| Formula | Case | Functional | Remark | Result |
|---|---|---|---|---|
| short-circuited VN(111)/ZnO(0001)/VN(111) capacitor with a wurtzite film and V-terminated electrodes | 8 cation layers thick, rock-salt VN strained to match the film, single domain | r2SCAN+rVV10 | not checked against measurements; an electrode reconstructed; an interface reacted | out-of-plane strain ε$_{zz}$ in the middle of the film (vs. bulk at the same in-plane lattice constants) 0.4 % |
| metal-ferroelectric-metal stack of (001)-oriented P4mm KNbO$_{3}$ and Ir(001) electrodes at zero bias | single-domain slab of 16 cation layers, bottom plane NbO$_{2}$, top plane KO, fcc Ir constrained to the slab's in-plane lattice, abrupt contacts, initially downward polarization spontaneously reversed to upward | r2SCAN+rVV10 | not checked against measurements | out-of-plane strain ε$_{zz}$ in the middle of the film (vs. bulk at the same in-plane lattice constants) -0.2 %; average out-of-plane polar cation–anion displacement in the bulk 0.14 Å |